K2(BF4)F2 (space group Cm) / DFT-r2SCAN / net moment: 0.00 μB per atom
MgMn4Sn6 (space group I-42m) / DFT-r2SCAN / net moment: 0.00 μB per atom
Cs3YNp2Se6 (space group C2/m) / r²SCAN+rVV10 / net moment: 0.67 μB per atom
Y3AgC (space group Pnma) / DFT-r2SCAN / net moment: 0.20 μB per atom
Hf2MoO6 (space group P-1) / r²SCAN+U / net moment: 0.22 μB per atom
Ba2UAs3 (space group C2/m) / r²SCAN+rVV10 / net moment: 0.00 μB per atom
double perovskite Sr2CeIrO6 / DFT-r2SCAN / net moment: 0.10 μB per atom
Mn4Pt15Zn (space group P4/mmm) / DFT-r2SCAN / net moment: 0.91 μB per atom